Bi substituting for Si in willemite-II silicon nitride (substitution level 1/12) was studied in RPBE (remark: doubtful: it includes the strain energy of another functional's geometry), where its substitution energy E_sub equals 7.1 eV.
Sb substituting for Si in HfSiC2 (space group P63mc) (under +0.8% of biaxial strain in the (0001) plane (on the ordered crystal's own axes), 1 in 8) was studied in WC (remark: doubtful: it includes the strain energy of another functional's geometry), where its substitution energy E_sub equals 2.6 eV.
Within PET-OMat-S+D3(BJ) (machine-learned potential), Hg substituting for Al (next to 1 Al and 3 S) in Al2SeS (space group P-6m2) (substitution level 1/16) is found to have a substitution energy E_sub of 1.4 eV.
Cl substituting for S in Pb2STe (space group R-3m) (substitution level 1/7) was studied in revPBE (remark: doubtful: it includes the strain energy of another functional's geometry), where its substitution energy E_sub equals -0.5 eV.
Cl substituting for O in CuO (copper(II) oxide) (space group P42/mmc) (substitution level 1/16) was studied in SevenNet-l3i5 (machine-learned potential), where its substitution energy E_sub equals 1.2 eV.
Ba substituting for Na (site 1 of 2) in Na3PaF8 (sodium octafluoroprotactinate(V)) (space group I4/mmm) (substitution level 1/6) was studied in PBEsol, where its substitution energy E_sub equals -1.4 eV.
Ge substituting for Ga (6-fold site) in Ga3Te4 (space group I41/amd) (substitution level 1/12) was studied in PET-OMat-S (machine-learned potential), where its substitution energy E_sub equals 0.3 eV.
Within PBE, N substituting for S (site 2 of 5) in Hg2Zn3S5 (space group Cm) (1 in 15) (remark: doubtful: it includes the strain energy of another functional's geometry) is found to have a substitution energy E_sub of 2.9 eV.
Within LDA, Si substituting for Al (site 2 of 2) in Al2AsSb (space group P2) (substitution level 1/12) is found to have a substitution energy E_sub of 1.7 eV.
Hf substituting for Bi in rhombohedral double perovskite Ba2BiTaO6 (substitution level 1/4) was studied in PET-OMat-S (machine-learned potential), where its substitution energy E_sub equals -6.0 eV.
Bi substituting for Ge in GeSi7 (space group P3m1) (substitution level 1/4) was studied in PBEsol, where its substitution energy E_sub equals 1.6 eV.
Within PBE, Ge substituting for Al in Sc2Al (space group P63/mmc) (substitution level 1/12) is found to have a substitution energy E_sub of -0.8 eV.
Within PBEsol, La substituting for Ba (13-fold site) in Ba3Sc2S6 (space group Fmmm) (1 in 9) is found to have a substitution energy E_sub of 0.3 eV.
Within PET-OMat-S (machine-learned potential), Cd substituting for Al in InGa2AlO6 (space group R3) (substitution level 1/4) is found to have a substitution energy E_sub of 6.4 eV.
Al substituting for Si (site 1 of 2) in Ge2Si (space group P3m1) (biaxially strained by +4.5% in the (0001) plane ({111} in cubic notation), substituted fraction 1/8) was studied in SevenNet-l3i5 (machine-learned potential), where its substitution energy E_sub equals -0.1 eV.
Sb substituting for Si in Ta2SiGe (space group Imm2) (substitution level 1/8) was studied in MACE-MPA-0 (machine-learned potential) (remark: doubtful: it relaxed to a cell whose proportions differ from the given one's by over 8%), where its substitution energy E_sub equals 1.5 eV.
Within MACE-MPA-0 (machine-learned potential), B substituting for Be in BeGeP2 (space group I-42d) (1 in 8) is found to have a substitution energy E_sub of 1.0 eV.
Ti substituting for Sc in C15 ScAl2 (space group Fd-3m) (1 in 8) was studied in PBEsol, where its substitution energy E_sub equals 0.6 eV.
Ge substituting for Si (next to 2 Si, 4 Ti and 2 Zr) in ZrTi3Si8 (space group Amm2) (substitution level 1/24) was studied in r2SCAN, where its substitution energy E_sub equals 0.2 eV.
Al substituting for B in AlB2-type hafnium diboride (space group P6/mmm) (+1.6% biaxial strain in the (0001) plane, 1/16 doping) was studied in MACE-MPA-0 (machine-learned potential), where its substitution energy E_sub equals 3.7 eV.
Within LDA, Pb substituting for Al in InAlN2 (space group R3m) (1 in 7) (remark: doubtful: it includes the strain energy of another functional's geometry) is found to have a substitution energy E_sub of 4.5 eV.
Pb substituting for Cd in LiCdC12 (space group P6/mmm) (substitution level 1/4) was studied in PBE (remark: doubtful: it includes the strain energy of another functional's geometry), where its substitution energy E_sub equals 1.9 eV.
Sb substituting for S (site 2 of 7) in W2Mo2S7Se (space group P3m1) (substitution level 1/28) was studied in MACE-MPA-0+D3(BJ) (machine-learned potential), where its substitution energy E_sub equals 2.5 eV.
Within r2SCAN+rVV10, O substituting for C in MgZrInC (space group P-6m2) (substitution level 1/8) (remark: doubtful: it includes the strain energy of another functional's geometry) is found to have a substitution energy E_sub of -4.3 eV.